Simulation summary

With DFT-r2SCAN, we obtain for monoclinic GaSrSbO5 [C2/c] an average Bader volume per Sr atom of 16.6 Å³, an average Bader volume per Ga atom of 8.9 Å³, an average Bader volume per Sb atom of 8.8 Å³ and an average Bader volume per O atom of 14.6 Å³.

With DFT-r2SCAN, we obtain for tetragonal AuNb2 [P4/nmm] an average Bader volume per Nb atom of 16.8 Å³ and an average Bader volume per Au atom of 19.8 Å³.

Calculations on La3Ni2RhSn3 [P-62m] with DFT-r2SCAN yield an average Bader volume per La atom of 22.3 Å³, an average Bader volume per Ni atom of 20.0 Å³, an average Bader volume per Rh atom of 21.1 Å³ and an average Bader volume per Sn atom of 24.8 Å³.

With DFT-r2SCAN, we obtain for tetragonal W3VTa2 [P4/mmm] an average Bader volume per Ta atom of 14.5 Å³, an average Bader volume per V atom of 10.5 Å³ and an average Bader volume per W atom of 18.9 Å³.

Calculations on trigonal Ga2Pd2ScY [P-3m1] with DFT-r2SCAN yield an average Bader volume per Y atom of 15.8 Å³, an average Bader volume per Sc atom of 10.9 Å³, an average Bader volume per Pd atom of 24.0 Å³ and an average Bader volume per Ga atom of 18.6 Å³.

With DFT-r2SCAN, we obtain for rhombohedral ZnCuPdSr [R3m] an average Bader volume per Sr atom of 21.2 Å³, an average Bader volume per Pd atom of 25.9 Å³, an average Bader volume per Cu atom of 19.9 Å³ and an average Bader volume per Zn atom of 18.6 Å³.

Calculations on monoclinic Cr3FrS5 [C2/m] with DFT-r2SCAN yield an average Bader volume per Fr atom of 35.3 Å³, an average Bader volume per Cr atom of 9.8 Å³ and an average Bader volume per S atom of 24.1 Å³.

With r2SCAN+U, we obtain for monoclinic MoLiF6 [C2/m] an average Bader volume per Li atom of 3.0 Å³, an average Bader volume per Mo atom of 8.9 Å³ and an average Bader volume per F atom of 15.4 Å³.

Calculations on triclinic C16H12N8S2 [P-1] with r2SCAN+rVV10 yield an average Bader volume per C atom of 9.7 Å³, an average Bader volume per H atom of 5.6 Å³, an average Bader volume per N atom of 14.2 Å³ and an average Bader volume per S atom of 23.2 Å³.

Calculations on hexagonal Zn6Au4Ba [P-6m2] with DFT-r2SCAN yield an average Bader volume per Ba atom of 24.7 Å³, an average Bader volume per Au atom of 23.8 Å³ and an average Bader volume per Zn atom of 14.3 Å³.

With DFT-r2SCAN, we obtain for orthorhombic Al4HfSc3 [Pmma] an average Bader volume per Sc atom of 12.5 Å³, an average Bader volume per Hf atom of 20.1 Å³ and an average Bader volume per Al atom of 23.7 Å³.

With DFT-r2SCAN, we obtain for Zr4ZnAlN2 [P-6m2] an average Bader volume per Zr atom of 14.6 Å³, an average Bader volume per Zn atom of 23.3 Å³, an average Bader volume per Al atom of 24.1 Å³ and an average Bader volume per N atom of 12.4 Å³.

Calculations on tetragonal Ga3Pd2Rh [P4/mmm] with DFT-r2SCAN yield an average Bader volume per Rh atom of 16.5 Å³, an average Bader volume per Pd atom of 16.7 Å³ and an average Bader volume per Ga atom of 11.8 Å³.

With r2SCAN+rVV10, we obtain for monoclinic Al2Fr3As3 [P21/m] an average Bader volume per Fr atom of 40.5 Å³, an average Bader volume per Al atom of 8.0 Å³ and an average Bader volume per As atom of 41.6 Å³.

Calculations on Ba2ScPaO6 [Fm-3m] with DFT-r2SCAN yield an average Bader volume per Ba atom of 23.5 Å³, an average Bader volume per Sc atom of 8.3 Å³, an average Bader volume per Pa atom of 14.9 Å³ and an average Bader volume per O atom of 14.4 Å³.

With r2SCAN+rVV10, we obtain for C15H19AgBrN3O [P-1] an average Bader volume per Ag atom of 25.7 Å³, an average Bader volume per C atom of 9.6 Å³, an average Bader volume per O atom of 17.0 Å³, an average Bader volume per N atom of 11.9 Å³, an average Bader volume per H atom of 6.4 Å³ and an average Bader volume per Br atom of 36.9 Å³.

With DFT-r2SCAN, we obtain for LaIrSn5 [P4/mmm] an average Bader volume per La atom of 22.2 Å³, an average Bader volume per Ir atom of 23.8 Å³ and an average Bader volume per Sn atom of 25.6 Å³.

Calculations on cubic Rh3Ce [Pm-3m] with DFT-r2SCAN yield an average Bader volume per Ce atom of 15.9 Å³ and an average Bader volume per Rh atom of 16.6 Å³.

With DFT-r2SCAN, we obtain for tetragonal InZnTi2 [I4/mmm] an average Bader volume per Ti atom of 13.2 Å³, an average Bader volume per Zn atom of 19.0 Å³ and an average Bader volume per In atom of 23.9 Å³.

Calculations on monoclinic SrTeO4 [C2/c] with DFT-r2SCAN yield an average Bader volume per Sr atom of 17.4 Å³, an average Bader volume per Te atom of 9.3 Å³ and an average Bader volume per O atom of 14.8 Å³.

With DFT-r2SCAN, we obtain for AgFe2S3 [P21/c] an average Bader volume per Ag atom of 21.5 Å³, an average Bader volume per Fe atom of 12.1 Å³ and an average Bader volume per S atom of 26.1 Å³.

With r2SCAN+U, we obtain for triclinic Np2Cs5F12 [P-1] an average Bader volume per Cs atom of 35.1 Å³, an average Bader volume per Np atom of 16.6 Å³ and an average Bader volume per F atom of 16.0 Å³.

With DFT-r2SCAN, we obtain for Sc3RhO6 [R-3] an average Bader volume per Sc atom of 8.6 Å³, an average Bader volume per Rh atom of 12.2 Å³ and an average Bader volume per O atom of 13.0 Å³.

Calculations on tetragonal Bi4TlF13 [I-4] with DFT-r2SCAN yield an average Bader volume per Tl atom of 27.4 Å³, an average Bader volume per Bi atom of 16.7 Å³ and an average Bader volume per F atom of 13.4 Å³.

Calculations on tetragonal Ga2Y [I41/amd] with DFT-r2SCAN yield an average Bader volume per Y atom of 17.0 Å³ and an average Bader volume per Ga atom of 22.8 Å³.

With DFT-r2SCAN, we obtain for monoclinic Sn2SrF6 [C2/c] an average Bader volume per Sr atom of 17.4 Å³, an average Bader volume per Sn atom of 23.6 Å³ and an average Bader volume per F atom of 14.3 Å³.

With DFT-r2SCAN, we obtain for monoclinic Rh7Y3P4 [C2/m] an average Bader volume per Y atom of 13.4 Å³, an average Bader volume per Rh atom of 17.0 Å³ and an average Bader volume per P atom of 15.2 Å³.

Calculations on rhombohedral YCe3Li4Se8 [R-3m] with DFT-r2SCAN yield an average Bader volume per Li atom of 4.3 Å³, an average Bader volume per Ce atom of 20.8 Å³, an average Bader volume per Y atom of 15.4 Å³ and an average Bader volume per Se atom of 38.0 Å³.

Calculations on tetragonal Zn2Mn [I4/mmm] with DFT-r2SCAN yield an average Bader volume per Mn atom of 13.2 Å³ and an average Bader volume per Zn atom of 14.7 Å³.

With r2SCAN+rVV10, we obtain for tetragonal PtRuBa2P [P4/nmm] an average Bader volume per Ba atom of 28.6 Å³, an average Bader volume per Ru atom of 17.4 Å³, an average Bader volume per Pt atom of 37.4 Å³ and an average Bader volume per P atom of 23.6 Å³.

With DFT-r2SCAN, we obtain for tetragonal AlGa2Zn [P4/mmm] an average Bader volume per Zn atom of 14.9 Å³, an average Bader volume per Ga atom of 18.0 Å³ and an average Bader volume per Al atom of 13.9 Å³.

Calculations on tetragonal ZnIr2Sc [P4/mmm] with DFT-r2SCAN yield an average Bader volume per Sc atom of 9.0 Å³, an average Bader volume per Ir atom of 19.8 Å³ and an average Bader volume per Zn atom of 11.2 Å³.